DFT results

Formula; Space group; Case; Functional; Remark; Result
FeO6Pa2; P42/mnm, no. 136; -; r2SCAN+U; -; "ρ 7.93 g/cm^3; ΔE vs. competing phases 50 meV per atom"
MgPRb; P63/mmc, no. 194; -; r2SCAN+rVV10; -; enthalpy of formation -0.6 eV atom⁻¹
chalcopyrite BeSiAs2; I-42d; -; r2SCAN+rVV10; -; enthalpy of formation -0.3 eV atom⁻¹
HfLuO6Sb; P-31c, no. 163; -; r2SCANh; -; computed band-gap energy 4.7 eV
MnFe2S4; Pc; -; HSE06 hybrid DFT; -; "largest site-resolved magnetic moment 4.31 μB; spontaneous magnetization 0.00 T; min(E_non-FM) − EFM -318 meV per magnetic atom"
AuPtV6; Pm-3, no. 200; non-spin-polarized; r2SCAN meta-GGA; -; bulk modulus 221 GPa
Ir2Si4U3; C2/m, no. 12; -; r2SCAN meta-GGA; -; "ρ 11.80 g/cm^3; ΔE vs. competing phases 35 meV per atom; cohesive energy of the solid 6.18 eV atom⁻¹; electronic density of states at the Fermi level N(EF) 0.55 per eV per atom"
Se4TiV; P2/m, no. 10; -; r2SCAN meta-GGA; the magnetic order is undecided; total magnetic moment per atom 0.2 Bohr magnetons per atom